PBEsol on rescaled r²SCAN geometries predicts that a P interstitial (P_i) in TiN in Fm-3m, No. 225 (host N forced off its site and replaced there by P, exposed to 1 bar P2 gas, compound formation suppressed) (remark: not checked against measurements; the small cell strains the interstitial, raising its energy) has a log10 of the equilibrium concentration of dissolved P in atoms per host atom at 100 °C of -102.1, a log10 of the equilibrium concentration of dissolved P in atoms per host atom at 400 °C of -58.5 and a log10 of the equilibrium concentration of dissolved P in atoms per host atom at 800 °C of -38.3.

HSE06 on r²SCAN geometries gives an O atom (bonded to 2 In and 1 Ga at 1.82 to 2.12 Å) in amorphous In-Ga oxide (In:Ga = 3:1) (defect-free, quenched sample 6) (remark: such values missed their lab check; a learned potential made the glass) a NQCC C_Q for ¹⁷O of 2.96 MHz.

HSE06 ΔSCF on r²SCAN+rVV10 geometries gives an O atom (in Cl2MoO2; bonded to Mo) of reacted MoO2Cl2 (turned into Cl2FMoO2 (with F from the slab, on F and Ti)) on fluorinated anatase TiO2(101) slab with F densities of 5.2 nm⁻² (terminal) and 5.2 nm⁻² (bridging) (surface coverage 0.86 nm⁻²) (remark: its lab check passed, but had no case like this; other products may be lower) an E_B(O 1s) (adsorbate-free surface E_vac = 0, calibrated to one experimental line) of 538.83 eV and a ΔBE(O 1s) vs. the substrate peak of 1.30 eV.

r²SCAN+rVV10 predicts that polar Pca2₁ Hf0.5Zr0.5O2 containing Mg on 6.25% of cation sites together with compensating O-site vacancies on 3.12% of O sites ((111)-oriented film at -2% biaxial strain, single Hf15Zr15Mg2O62 special quasirandom structure) has a mass density of 8.055 g/cm3 and an effective frequency of the polar lattice vibrations of 304 cm^-1.

hybrid DFT (HSE06) gives the complex formed by a missing O atom and W at the Hf position (v_O–W_Hf) in ordered Hf0.5Zr0.5O2 in Pc, No. 7 (polar orthorhombic phase, Hf and Zr in alternate (001) planes, charge -1, spin 1/2, on the O site with 1 Hf and 2 Zr at a mean 2.11 Å, about C1 symmetry, nucleus: O with 1 Hf at 2.06 Å, 1 W at 2.06 Å and 1 Zr at 2.26 Å, 2.06 Å from the atom with the most spin) (remark: this charge is never the stable one; the ground state is unsure; the sign means little, as η is near 1) a ¹⁷O NQCC of -3.09 MHz and an EFG asymmetry parameter η of 0.91.

rev-vdW-DF2 gives Ru(Me-amd)2(CO)2 adsorbed on Al-terminated RuAl(100) precovered with 4.3 C2H5 per nm² (1.61 nm² cell, Me-amd: N,N'-dimethylacetamidinate) (remark: this method missed its lab check on clean surfaces) a surface binding energy of the adsorbate, E_b (negative if bound) of -0.93 eV.

rev-vdW-DF2//r²SCAN+rVV10 gives the etch step *RuI + *I → RuI2(g) (the Ru is an adatom, and takes I from the terrace) on Ru(0001) with 4.0 I per nm² on its terrace (1.01 nm² cell) (remark: not checked against measurements; the open-shell product is less sure) an energy cost of releasing the gaseous product from its lowest adsorbed form found of 6.03 eV.

rev-vdW-DF2 predicts that the reaction Cu(iPr-amd)* → Cu(CH3CH(CH3)NC(CH3)NC(CH3)CH3)* + H* on Al/Cu-terminated θ-CuAl2(101) (iPr-amd: N,N'-diisopropylacetamidinate) has a r(C···H) of the scissile bond in the transition structure of 1.96 Å, a magnitude of the imaginary frequency at the transition state in the rigid-slab approximation of 601 cm^-1, a Bader charge on the adsorbate in the transition state (net) of -1.75 e and a ZPVE correction to the forward barrier height of -0.26 eV.

r²SCAN on HSE06 geometries predicts that the complex formed by Ti at the Si position and O at the C position (Ti_Si–O_C) in 4H-SiC (4H polytype, charge +1, spin 1/2, on the hexagonal site of C and the quasi-cubic site of Si, about Cs symmetry, nucleus: Si with 3 C at 1.83 to 1.86 Å and 1 O at 1.92 Å, 3.04 Å from the atom with the most spin) (remark: the isotropic part lacks core polarization) has an isotropic ²⁹Si hyperfine parameter A_iso of -9.71 MHz and an A_dip(²⁹Si) (A∥ = A_iso + 2A_dip) of 0.26 MHz.

DFT (r2SCAN) predicts that one impact of a neutral 25 eV Br atom on bare m-HfO2(-111) surface (incidence along the normal, b = 1.69 Å to O at the top and b = 0.10 Å to Hf at depth 0.9 Å below the top, aimed 0.1 Å from the highest Hf atom, slab at 0 K, when the force on the projectile is greatest) (remark: not checked against measurements; one trajectory, not a mean) has a P.E. w.r.t. the resting slab and a non-interacting projectile of 17.65 eV.

PBEsol on r²SCAN geometries gives antimony interstitial in amorphous MoN (initial guess: largest voids, structure relaxed, mean across sites) (remark: the same calculation in r2SCAN missed its lab check; a learned potential made the glass; some hops end in hardly any well; single hops understate the barrier to diffusion) a lowest hopping barrier (single jump) of 2.32 eV.

rev-vdW-DF2 gives NH2/IrO2(110), clean surface (associative (non-dissociative) adsorption at 0.83 nm⁻²) (remark: the thin slab distorts) a shortest N_ads–Ir_surf bond distance of 1.90 Å.

transition-state theory with Eckart tunneling on r²SCAN-D4//ωB97X-D3(BJ) predicts that the homogeneous gas-phase protolytic reaction between SiBr2(OCH3)2 and CH3OH producing SiBr(OCH3)3 and HBr (remark: the same calculation in ωB97M-V missed its lab check on rates) has a log₁₀[k_∞(100 °C)/(cm³ molec⁻¹ s⁻¹)] of -21.0, a log₁₀[k_∞(200 °C)/(cm³ molec⁻¹ s⁻¹)] of -19.8, a log₁₀[k_∞(300 °C)/(cm³ molec⁻¹ s⁻¹)] of -18.9 and a log₁₀[k_∞(400 °C)/(cm³ molec⁻¹ s⁻¹)] of -18.3.

HSE06 ΔSCF on r²SCAN+rVV10 geometries gives a C atom (in C5H5MgO3; bonded to H and 2 C; C-C 1.36 to 1.46 Å) of the adsorbed product of the step O-Mg(C5H5)* + O3 → O-Mg(C5H5O3)* (earlier: MgCp2 binds at O-H and loses Cp as CpH) on hydroxylated (111) surface of MgO with a bridging OH coverage of 13.1 nm⁻² (surface coverage 1.09 nm⁻²) (remark: not checked against measurements; the product may have lower forms) a C 1s binding energy minus that of C bonded to H, 2 C and Mg in gaseous MgCp2 of -2.09 eV.

DD-PBE0 on HSE06 geometries predicts that the complex formed by Mo at the In position and Ga at the In position (Mo_In–Ga_In) in bixbyite In2O3 in Ia-3, No. 206 (charge +1, spin 1, on the In site with 6 O at a mean 2.18 Å and the In site with 6 O at a mean 2.19 Å, about C1 symmetry, nucleus: In with 6 O at 2.13 to 2.27 Å, 3.33 Å from the atom with the most spin) (remark: the isotropic part lacks core polarization) has an isotropic hyperfine coupling constant a_iso for ¹¹⁵In of 88.5 MHz and an axial hyperfine parameter b for indium-115 (with A∥ = a + 2b) of 1.25 MHz.

DFT (r2SCAN) gives Fe_Ga + H near the interface of amorphous HfO2 on amorphous InGaZnO4 (in the amorphous InGaZnO4, 2.9 Å away from interface 1) (remark: one site in one model; not checked against measurements) a H binding energy relative to interstitial H 5.8 Å into a-InGaZnO4, positive if bound, E_F at the VBM of a-InGaZnO4 of -0.66 eV, a hydrogen binding energy with respect to interstitial H 5.8 Å into amorphous InGaZnO4 (positive = bound), Fermi level in the middle of the amorphous InGaZnO4 band gap of -0.45 eV and a binding energy relative to interstitial H 5.8 Å into amorphous InGaZnO4, bound positive, Fermi level at the amorphous InGaZnO4 conduction band edge of -0.17 eV.

DFT (r2SCAN) gives BN in P63mc (wurtzite structure, in tension along [2-1-10], other stresses relaxed) a lowest phonon frequency at 10% tensile strain (small-supercell wavevectors, translational modes excluded, negative if imaginary) of 9.92 THz and a lowest phonon frequency at 15% tensile strain (small-supercell wavevectors, translational modes excluded, negative if imaginary) of 8.60 THz.

hybrid DFT (HSE06) predicts that W on Cd's site in zinc-blende CdTe in F-43m has a ZPL energy for electron capture by the +2 charge state of 0.86 eV, a relaxation energy for electron capture in charge state +2 of 0.29 eV, a mean phonon energy E_ph for capture of an electron by the +2 charge state of 15 meV, a Huang–Rhys factor (lower bound) for electron capture in the +2 charge state of 20.0, a classical barrier for nonradiative electron capture in the +2 charge state of 0.27 eV and a free-to-bound emission peak (radiative electron capture, initial q = +2) of 0.56 eV.

DFT (r2SCAN) predicts that N-for-Si substitution near the SiO2/Si(001) interface (depth 1.5 Å in Si (interface 2), 2 O + 2 Si coordination) (remark: one site in one model; one charge is only metastable; a nearby site is lower; a lower state of another sort isn't counted; includes a wider rearrangement of the stack; its rebonding leaves an atom further out short of a bond; the same calculation in HSE06 missed its lab check) has an energy of the -1/-2 charge transition level above the valence-band maximum of silicon of 3.53 eV and an energy of the -1/-3 charge transition level above the valence-band maximum of silicon of 2.35 eV.

r²SCAN+rVV10 gives the reaction SnCl4(g) → SnCl3* + Cl* (dissociative adsorption) at the two atoms of one dimer (bare Ge and bare Ge) on Cl/Ge(001)-(2×1), Cl-covered everywhere but the reaction site (2.56 nm² surface cell) (remark: this method missed its lab check on barriers) an activation energy with respect to the adsorbed reactant of 0.14 eV, an E_TS relative to separated reactants of -0.58 eV, a reverse reaction barrier measured from an intermediate of 1.39 eV and an overall energy barrier (largest rise from any state to a later one) of 0.14 eV.

DFT (r2SCAN) gives substitutional C at the N site in an amorphous HfO2 stack between TiN(001) electrodes with 5.2 extra O/nm² (outermost electrode layer at interface 1, site coordinated by 1 Hf + 5 Ti, 8.6×10¹³ cm⁻²) (remark: one site in one model; not checked against measurements) a formation energy for an electron chemical potential equal to the electrode Fermi level, using graphite and gas-phase N2 molecules as references of 2.15 eV.

r²SCAN+rVV10 gives the reaction Si-O + CH3OH → Si-OCH3 + H-O of one molecule with one Si-O bond in amorphous HfSiO4 network (product of attack on a representative 1.62 Å Si–O bond, attacked Si initially coordinated by 4 O, leaving O by 2 Si at 133° to that bond) (remark: a learned potential made the glass; other bonds change too) a leaving-group distance d(Si–O_lg) at the attacked Si of 3.13 Å, a Si–O distance (attacked atom to the molecule's O) of 1.64 Å, an internuclear distance r from the transferred H to the O of the attacking molecule of 1.84 Å and a leaving O–transferred H separation of 0.97 Å.

r²SCAN+rVV10 on rescaled rev-vdW-DF2 geometries gives a substitutional magnesium impurity on a host site 2.2 Å below the stepped (211) face of rhodium (remark: the same calculation in rev-vdW-DF2 missed its lab check on pure metals; the slab may have a lower magnetic state) an E_f(Mg_Rh) with respect to solid Mg and Rh of -1.10 eV and an energy of segregation from the corresponding site 4.5 Å deep to this site (negative if favorable) of -0.51 eV.

PW6B95-D3(BJ)//ωB97X-D3(BJ) predicts that the gas-phase protolysis Pt(MeCp)(CH3)2Cl + HCl → Pt(MeCp)(CH3)Cl2 + CH4 (remark: the same calculation in ωB97M-V missed its lab check on activation energies; a run didn't converge) has an enthalpy of the singlet transition state for step 1 of 2 relative to the separated reactants at 298 K of 119.1 kJ/mol.

hybrid DFT (HSE06) gives a substitutional Os impurity (Os_C) in cubic diamond (C) (charge +1, spin 1/2, about D2d symmetry, nucleus: Os with 12 C at 1.83 to 2.59 Å, part of the defect and with the most spin) a Voronoi spin population of the atom of 0.727 electrons, a s contribution to the site's PAW-sphere spin magnetisation of 0.071 electrons, a p-projected spin magnetization within the atom's PAW sphere of 0.003 electrons, a d-projected spin magnetization within the atom's PAW sphere of 0.742 electrons and a f-electron spin density integrated over the atomic PAW sphere of -0.007 electrons.

DFT (PBEsol) gives the band of the antisymmetric Ge-H stretch of GeH3 bonded to Si (one mode per cell) at the reacting site after the step Ge2H6(g) → GeH3* + GeH3* (at two bonded surface atoms (bare Si and bare Ge)) on Si(110) slab with H atoms on the remaining surface sites (cell area 1.3 nm²) (remark: not checked against measurements; the product may have lower forms; rough, from few k-points) a per-cell infrared absorption intensity summed over x and y in the surface plane of 120 km/mol.

PW6B95-D3(BJ)//ωB97X-D3(BJ) gives the gas-phase protolysis SiH(N(CH3)2)3 + PH3 → CH3N(CH3)SiH(PH2)N(CH3)CH3 + HN(CH3)2 an enthalpy of reaction at 298 K of 48.4 kJ/mol.

r²SCAN+rVV10 predicts that vanadium on Mo's site in free-standing monolayer MoSi2N4 has a stable charge state at midgap Fermi level of -1 e.

HSE06 on r²SCAN geometries predicts that an O atom (bonded to 2 In and 2 Zn; 3.25 Å from the defect) at an O vacancy (charge +2; the missing O was bonded to 2 In and 2 Zn; nearest metals Zn at 2.2 Å, In at 2.3 Å, In at 2.5 Å, Zn at 2.5 Å and In at 3.4 Å) in amorphous In-Ga-Zn oxide (In:Ga:Zn = 10:1:1) (remark: such values missed their lab check; a learned potential made the glass) has a NQCC C_Q for ¹⁷O of -1.38 MHz.

DD-PBE0 on HSE06 geometries predicts that N on O's site next to S on O's site in wurtzite ZnO in P63mc (charge 0, spin 1/2, about Cs symmetry, nucleus: N with 4 Zn at 1.97 to 1.98 Å, part of the defect and with the most spin) has a ¹⁴N isotropic hyperfine coupling constant of 21.4 MHz, an axial part b of the ¹⁴N hyperfine interaction (A∥ = a_iso + 2b) of 31.6 MHz, a ¹⁴N nuclear quadrupole coupling constant of 4.86 MHz and a Voronoi spin population of the atom of 0.671 electrons.

r²SCAN+rVV10 gives the short-circuited Mo(110)/Pca2_1-HfO2(001)/Mo(110) heterostructure (8 cation planes thick, bcc Mo strained to fit the film, abrupt single-domain model, polarization counted from cubic fluorite, with 1/2 O removed for each outermost cation at its top interface, polarized toward the top interface) (remark: not checked against measurements) a P_⊥ (E = 0, mid-film structure, vs. cubic fluorite) of 48.0 μC cm⁻², a displacement field D in the middle of the film of 46.1 μC cm⁻², an out-of-plane strain ε_33 at the film's midplane (reference: bulk at the same in-plane lattice) of 0.1 % and an average out-of-plane polar off-centering of cations relative to anions in the bulk of 0.29 Å.

CCSD(T) with measured sublimation enthalpies and rev-vdW-DF2's formation energy of the solid gives the reaction 3 MoBr4(g) + 5 SiH3CH3(g) → Mo3Si(s) + 4 SiHBr3(g) + 11/2 H2(g) + 5 CH3(g) a 298 K reaction enthalpy of -0.64 eV.